[r2SCAN + spin-orbit coupling] Ca2 Ce1 F8 (C2/m): valence-band spin splitting Δv = 0.00 meV, linear-in-k valence-band spin-splitting parameter = 0.00 eV Å, SOC-induced conduction-band spin splitting = 0.00 meV, k-linear conduction-band spin-splitting coefficient = 0.00 eV Å
[HSE] Cl8 Li1 Ti3 (Cm): calculated lowest direct bandgap = 0.80 eV
[r²SCAN] NiPt2Sn4 (C2/m): interband ε2 at 0.5 eV = 68, interband ε2 at 0.75 eV = 60, interband ε2 at 1 eV = 48, interband ε2 at 1.25 eV = 39, interband ε2 at 1.5 eV = 27, interband ε2 at 2 eV = 20
[HSE] Be1 O4 Rb1 V1 (Pna2_1): calculated E_gap = 5.1 eV
[HSE] Ba1 Bi1 Li1 Se3 (P2_1/m): calculated E_gap = 2.1 eV
[r²SCAN] Bi4 Cu1 Pd15 (P4/mmm): formation energy from the elements = -0.2 eV per atom
[HSE] F6 In2 Zr1 (C2/m): calculated lowest direct bandgap = 3.73 eV, calculated Eg^SOC = 3.23 eV
[r²SCAN] Mn3 Si4 Zr2 (P2_1/c): rigidity modulus = 84.9 GPa, tensile modulus = 206 GPa, Poisson's ratio ν = 0.21, density = 5.73 g/cm³, bulk modulus = 118 GPa, universal anisotropy index A^U = 0.58
[r²SCAN] Co2 Ge2 U1 (C2/m): electron occupation of the 6d subshell per uranium atom = 2.9, centre of gravity of the occupied U 6d states with respect to the Fermi energy = -3.27 eV, electron occupation of the 5f subshell per uranium atom = 2.9, centre of gravity of the occupied U 5f states with respect to the Fermi energy = -0.87 eV, electron occupation of the 3d subshell per cobalt atom = 7.9, centre of gravity of the occupied Co 3d states with respect to the Fermi energy = -1.98 eV
[HSE] GaTiI4 (C2/m): magnitude of the largest Ti magnetic moment within atomic spheres = 0.97 μ_B
[r2SCAN+rVV10] Cl10 La6 Os1 (P-1): V/N = 29 A^3/atom
[r2SCAN+rVV10] Ba4 Cl1 Ge3 Na1 S10 (P6_3): formation energy from the elements = -1.6 eV per atom